Compound  Symmetry  Functional  Result
orthorhombic PuCe$_2$N$_4$  No. 55  r²SCAN  volume per atom 15.2 Å³ per atom
orthorhombic Bi$_2$GeO$_5$  No. 62  r²SCAN  b-axis hole effective mass 0.57 mₑ; hole effective mass along a 2.3 mₑ
trigonal MnRbSbCl$_6$  No. 149  r2SCAN+U+rVV10  Mn quadrupolar coupling magnitude 1.24 MHz; highest Mn NQR frequency 0.371 MHz; V$_{zz}$ at the Sb nucleus 0.34 ×10²¹ V/m²; η$_Q$(Sb) 0.03; Sb quadrupolar coupling magnitude 4.49 MHz; highest Sb NQR frequency 1.35 MHz
trigonal Eu$_2$SeBr$_2$  No. 164  r2SCAN+rVV10  volume magnetization μ$_{0M}$ 1.02 T
rhombohedral RbBrF$_6$  No. 148  r2SCAN shifted to the HSE06 gap  n$_{⊥c}$ (λ = 589 nm) 1.75; refractive index for 589 nm light polarised parallel to the c-axis 1.77
AlPSe  C2/m  r2SCAN+rVV10 shifted to the HSE06 gap  long-wavelength limit of the optical refractive index n$_∞$ 2.55; clamped-ion dielectric permittivity ε(∞) 6.51; RI at 589 nm 2.70; birefringence in the long-wavelength limit 0.284; birefringence value (Δn) at λ = 589 nm 0.377; direct absorption onset at α = 1 μm⁻¹ 2.03 eV
monoclinic PaYSr$_2$P$_4$  No. 10  r2SCAN+rVV10  energy separation between the two highest valence bands 0.06 eV
orthorhombic Fr$_2$O$_2$  No. 71  r2SCAN+rVV10  a-axis electron effective mass 0.35 mₑ; electron effective mass m$_e$* along the c direction 0.45 mₑ; electron effective mass along b 2.0 mₑ
NiPdAuIn  F-43m  r²SCAN  volume per atom 15.6 Å³ per atom
monoclinic NiSr$_2$Br$_6$  No. 14  r2SCAN+U+rVV10  E above hull 5 meV/atom; crystal density 4.64 g/cc
tetragonal CeRb$_3$F$_8$  No. 139  HSE  maximum absolute site-projected moment within F spheres 0.14 μ_B
triclinic Zn$_4$Au$_7$Pt  No. 2  r²SCAN  resistivity–mean free path product along the worst axis 20.1 ×10⁻¹⁶ Ω m²